Calculated properties

When Hf₂NiCu₃ in P4mm is calculated with r²SCAN, the orbital-resolved DOS at EF for Hf 5d (eV⁻¹ per Hf atom) is 0.54, the orbital-resolved DOS at EF for Ni 3d (eV⁻¹ per Ni atom) is 0.22 and the orbital-resolved DOS at EF for Cu 3d (eV⁻¹ per Cu atom) is 0.059.
We ran r²SCAN on Sr2NiSn6 in Amm2 and found that its orbital-resolved DOS at EF for Sr 4d (eV⁻¹ per Sr atom) is 0.36, its orbital-resolved DOS at EF for Ni 3d (eV⁻¹ per Ni atom) is 0.45, its orbital-resolved DOS at EF for Sn 5s (eV⁻¹ per Sn atom) is 0.029 and its orbital-resolved DOS at EF for Sn 5p (eV⁻¹ per Sn atom) is 0.35.
When Zr₃CS₃ in P2₁/m is calculated with r²SCAN, the orbital-resolved DOS at EF for Zr 4d (eV⁻¹ per Zr atom) is 0.42, the orbital-resolved DOS at EF for C 2p (eV⁻¹ per C atom) is 0.041 and the orbital-resolved DOS at EF for S 3p (eV⁻¹ per S atom) is 0.073.
When Y₃Bi₂S in P-3m1 is calculated with r²SCAN+rVV10, the orbital-resolved DOS at EF for Y 4d (eV⁻¹ per Y atom) is 0.45, the orbital-resolved DOS at EF for Bi 6s (eV⁻¹ per Bi atom) is 0.005, the orbital-resolved DOS at EF for Bi 6p (eV⁻¹ per Bi atom) is 0.11 and the orbital-resolved DOS at EF for S 3p (eV⁻¹ per S atom) is 0.048.
When Ra2SrOsO6 in I4/m is calculated with r²SCAN, the orbital-resolved DOS at EF for Ra 6d (eV⁻¹ per Ra atom) is 0.11, the orbital-resolved DOS at EF for Sr 4d (eV⁻¹ per Sr atom) is 0.11, the orbital-resolved DOS at EF for Os 5d (eV⁻¹ per Os atom) is 2.56 and the orbital-resolved DOS at EF for O 2p (eV⁻¹ per O atom) is 0.41.
We ran r²SCAN on Sc2MnZn6 in P-3m1 and found that its orbital-resolved DOS at EF for Sc 3d (eV⁻¹ per Sc atom) is 1.27, its orbital-resolved DOS at EF for Mn 3d (eV⁻¹ per Mn atom) is 0.73 and its orbital-resolved DOS at EF for Zn 3d (eV⁻¹ per Zn atom) is 0.012.
When Fe₃Ir₂ in C2/m is calculated with r²SCAN, the orbital-resolved DOS at EF for Fe 3d (eV⁻¹ per Fe atom) is 0.59 and the orbital-resolved DOS at EF for Ir 5d (eV⁻¹ per Ir atom) is 0.47.
When Sc₂CuAl in Amm2 is calculated with r²SCAN, the orbital-resolved DOS at EF for Sc 3d (eV⁻¹ per Sc atom) is 0.98, the orbital-resolved DOS at EF for Cu 3d (eV⁻¹ per Cu atom) is 0.11 and the orbital-resolved DOS at EF for Al 3p (eV⁻¹ per Al atom) is 0.34.
When CaAgSn₂Se₄ in P2/m is calculated with r²SCAN+rVV10, the orbital-resolved DOS at EF for Ag 4d (eV⁻¹ per Ag atom) is 0.079, the orbital-resolved DOS at EF for Ca 3d (eV⁻¹ per Ca atom) is 0.072, the orbital-resolved DOS at EF for Sn 5s (eV⁻¹ per Sn atom) is 0.22, the orbital-resolved DOS at EF for Sn 5p (eV⁻¹ per Sn atom) is 0.029 and the orbital-resolved DOS at EF for Se 4p (eV⁻¹ per Se atom) is 0.26.
When LaRuIn in C2/m is calculated with r²SCAN, the orbital-resolved DOS at EF for La 5d (eV⁻¹ per La atom) is 0.33, the orbital-resolved DOS at EF for La 4f (eV⁻¹ per La atom) is 0.084, the orbital-resolved DOS at EF for Ru 4d (eV⁻¹ per Ru atom) is 0.76, the orbital-resolved DOS at EF for In 5s (eV⁻¹ per In atom) is 0.036 and the orbital-resolved DOS at EF for In 5p (eV⁻¹ per In atom) is 0.55.
We ran r²SCAN on La₂Zn₂Sn₃ in Cmcm and found that its orbital-resolved DOS at EF for La 5d (eV⁻¹ per La atom) is 0.30, its orbital-resolved DOS at EF for La 4f (eV⁻¹ per La atom) is 0.071, its orbital-resolved DOS at EF for Zn 3d (eV⁻¹ per Zn atom) is 0.005, its orbital-resolved DOS at EF for Sn 5s (eV⁻¹ per Sn atom) is 0.020 and its orbital-resolved DOS at EF for Sn 5p (eV⁻¹ per Sn atom) is 0.18.
We ran r²SCAN on MgCo₂Ga in P4/mmm and found that its orbital-resolved DOS at EF for Co 3d (eV⁻¹ per Co atom) is 0.73, its orbital-resolved DOS at EF for Ga 4s (eV⁻¹ per Ga atom) is 0.016 and its orbital-resolved DOS at EF for Ga 4p (eV⁻¹ per Ga atom) is 0.17.